crystal	space group	system	theory	remark	result
NiRu(110)	P4/mmm, no. 123	film thickness 10.9 Å	DFT (PBEsol)	-	density of states within about 0.2 eV of the Fermi energy 1.489 states/eV per atom
N2NbTi(10-10)	P-3m1, no. 164	film thickness 10.1 Å	DFT (r2SCAN)	-	density of states within about 0.2 eV of the Fermi energy 0.511 states/eV per atom
AgSc	-	(110) film, thickness ≈ 7 Å, Zn substituted for the outermost Sc	DFT (PBE)	-	density of states within about 0.2 eV of the Fermi energy 0.594 states/eV per atom
Cu	-	(001) film, thickness ≈ 7 Å, Sb substituted for the outermost Cu	DFT (PBEsol)	-	density of states within about 0.2 eV of the Fermi energy 0.286 states/eV per atom
NiSi(110)	Pmmn, no. 59	film thickness 8.8 Å	DFT (r2SCAN)	-	density of states within about 0.2 eV of the Fermi energy 0.239 states/eV per atom
LaSe	-	(001) film, about 9 Å thick, with Lu for the outermost La	LDA+SOC	-	density of states within about 0.2 eV of the Fermi energy 0.478 states/eV per atom
B2C3Th3(110)	P2/m, no. 10	film thickness 13.0 Å	DFT (r2SCAN)	-	density of states within about 0.2 eV of the Fermi energy 0.314 states/eV per atom
AgAl	R-3m, no. 166	-	WC	-	density of states within about 0.2 eV of the Fermi energy 0.314 states/eV per atom; Fermi-surface average of vF 10.34 10⁵ m/s
ordered Ga0.4Al0.6(010)	Immm, no. 71	film thickness 6.2 Å	rSCAN	doubtful: the k-mesh, or the interpolation on it, may be too coarse	density of states within about 0.2 eV of the Fermi energy 0.228 states/eV per atom
ordered Al0.5Ga0.5As	P4/mmm, no. 123	-	PBE+D3(BJ)	-	density of states within about 0.2 eV of the Fermi energy 0.527 states/eV per atom
Ta3Ge4Si2	C2	(001) surface, 13.4 Å film	optB88-vdW	-	density of states within about 0.2 eV of the Fermi energy 0.632 states/eV per atom
RhPb2	I4/mcm	(101) surface, 4.5 Å film	DFT (PBE)	-	density of states within about 0.2 eV of the Fermi energy 0.838 states/eV per atom
Al2C2Ca(110)	P2/m, no. 10	film thickness 10.0 Å	DFT (PBEsol)	-	density of states within about 0.2 eV of the Fermi energy 0.212 states/eV per atom
Cu2TlSe2	I4/mmm	(100) surface, 7.6 Å film	BLYP	-	density of states within about 0.2 eV of the Fermi energy 0.547 states/eV per atom
Co2NiSi6	I4/mmm	(100) surface, 5.6 Å film	DFT (LDA)	-	density of states within about 0.2 eV of the Fermi energy 0.432 states/eV per atom
CoFe4(100)	C2/m, no. 12	film thickness 10.4 Å	DFT (r2SCAN)	doubtful	density of states within about 0.2 eV of the Fermi energy 1.747 states/eV per atom
TaW6	Fmmm, no. 69	-	DFT (r2SCAN)	-	density of states within about 0.2 eV of the Fermi energy 0.361 states/eV per atom
Cu3Ni2(10-11)	R-3m, no. 166	film thickness 6.4 Å	DFT (PBEsol)	-	density of states within about 0.2 eV of the Fermi energy 0.999 states/eV per atom
Co2ScSi2	I4/mmm, no. 139	-	DFT (PBE)	-	density of states within about 0.2 eV of the Fermi energy 0.503 states/eV per atom
Sc2Al	-	(11-20) film, about 7 Å thick, with Ca for the outermost Sc	DFT (PBE)	-	density of states within about 0.2 eV of the Fermi energy 1.073 states/eV per atom
pyrite-type RhSe2(001)	-	film thickness 12.2 Å	rev-vdW-DF2	-	density of states within about 0.2 eV of the Fermi energy 0.426 states/eV per atom
CoNiSi6V	I4mm, no. 107	-	DFT (PBE)	-	density of states within about 0.2 eV of the Fermi energy 0.319 states/eV per atom
3R-NbS2	R3m, no. 160	sheet, 1 layer thick	rev-vdW-DF2	-	density of states within about 0.2 eV of the Fermi energy 0.864 states/eV per atom
SeTeZr	P3m1, no. 156	sheet, 3-layer-thick film	optB88-vdW	-	density of states within about 0.2 eV of the Fermi energy 0.241 states/eV per atom
Ge2Pt(010)	Pnnm, no. 58	film thickness 12.4 Å	DFT (PBE)	-	density of states within about 0.2 eV of the Fermi energy 0.466 states/eV per atom
Al5Ni(100)	Cmmm, no. 65	film thickness 3.9 Å	DFT (PBE)	doubtful	density of states within about 0.2 eV of the Fermi energy 0.502 states/eV per atom
φ-AgIn2(101)	I4/mcm, no. 140	film thickness 10.8 Å	revPBE	doubtful	density of states within about 0.2 eV of the Fermi energy 0.387 states/eV per atom
Au	Fm-3m	(110) surface, 8.7 Å film	DFT (PBEsol)	-	density of states within about 0.2 eV of the Fermi energy 0.322 states/eV per atom
CoFeNi(010)	Imm2, no. 44	film thickness 5.3 Å	DFT (PBEsol)	-	density of states within about 0.2 eV of the Fermi energy 1.263 states/eV per atom; spin polarisation of the electronic states near the Fermi level -70.19 %; maximum site-projected spin moment 2.837 μ_B
L11 CuNi(10-10)	R-3m, no. 166	film thickness 5.7 Å	vdW-DF-C09	-	density of states within about 0.2 eV of the Fermi energy 1.348 states/eV per atom
Pd2In3	P-3m1	(10-10) surface, 8.0 Å film	DFT (PBE)	-	density of states within about 0.2 eV of the Fermi energy 0.405 states/eV per atom
D022 Ni3V(100)	-	film thickness 7.0 Å	DFT (PBEsol)	-	density of states within about 0.2 eV of the Fermi energy 1.214 states/eV per atom